Simulation summary

With ωB97X-D3(BJ), we obtain for the gas-phase reaction TiI₄ + HCl → TiClI₃ + HI an activation entropy ΔS‡ at 298 K and 1 bar for the singlet pathway from isolated reactants of -117.8 J/(mol K) and a ΔE$_{ZPE}$ (singlet TS minus separated reactants) of -5.5 kJ/mol. With ωB97X-D3(BJ), we obtain for the gas-phase reaction Ru(C2H5)Cp(CO)2 + Si(OH)(NH2)3 → Ru(OSi(NH2)3)(C2H5)(CO)2 + CpH (second reactant: a molecular model of a silanol on nitride; surface modeled: silicon nitride) (remark: another of the model's groups binds in the highest saddle, which may lie too low) an activation entropy ΔS‡ at 298 K and 1 bar for the singlet pathway from isolated reactants of -221.7 J/(mol K) and a ΔE$_{ZPE}$ (singlet TS minus separated reactants) of -4.0 kJ/mol. With ωB97X-D3(BJ), we obtain for the gas-phase reaction Si(CH3)3(NHSi(CH3)3) + C6H5OH → Si(CH3)3(OC6H5) + Si(CH3)3(NH2) (second reactant: a molecular model of a phenolic hydroxyl; surface modeled: an oxidised carbon mask, or a resist) an activation entropy ΔS‡ at 298 K and 1 bar for the singlet pathway from isolated reactants of -199.5 J/(mol K) and a ΔE$_{ZPE}$ (singlet TS minus separated reactants) of 7.0 kJ/mol. Calculations on the gas-phase reaction RhCl₃ + HCOOH → Rh(HCOO)Cl₂ + HCl with ωB97X-D3(BJ) (remark: a ground state's spin is unsure) yield a transition-state entropy relative to the separated reactants at 298 K and 1 bar for the triplet pathway of -157.3 J/(mol K) and a zero-point energy contribution to the activation enthalpy relative to the separated reactants on the triplet pathway of -7.8 kJ/mol. Calculations on the gas-phase reaction MoOCl4 + SiF(OSiH3)3 → Mo(OSi(OSiH3)3)Cl4F (second reactant: a molecular model of a fluoride; surface modeled: silica) with ωB97X-D3(BJ) yield an activation entropy ΔS‡ at 298 K and 1 bar for the singlet pathway from isolated reactants of -210.8 J/(mol K) and a ΔE$_{ZPE}$ (singlet TS minus separated reactants) of 3.6 kJ/mol. Calculations on the gas-phase abstraction Cu(iPr-amd) + Cl → Cu(CH3CH(CH3)NC(CH3)NC(CH3)CH3) + HCl (iPr-amd: N,N'-diisopropylacetamidinate) with ωB97X-D3(BJ) yield an activation entropy at 298 K and 1 bar relative to the separated reactants on the doublet surface of -120.8 J/(mol K) and a ZPE(TS) − ΣZPE(isolated reactants) for the doublet path of -14.2 kJ/mol. With ωB97X-D3(BJ), we obtain for the gas-phase oxidative addition W(CO)5 + CH3OH → WH(CH3O)(CO)5 an activation entropy ΔS‡ at 298 K and 1 bar for the singlet pathway from isolated reactants of -152.0 J/(mol K) and a ΔE$_{ZPE}$ (singlet TS minus separated reactants) of -10.7 kJ/mol. With ωB97X-D3(BJ), we obtain for TaF$_5$ + SiH$_4$ → Ta(SiH$_3$)F$_4$ + HF (silylation, gas phase) an activation entropy ΔS‡ at 298 K and 1 bar for the singlet pathway from isolated reactants of -127.7 J/(mol K) and a ΔE$_{ZPE}$ (singlet TS minus separated reactants) of 4.4 kJ/mol.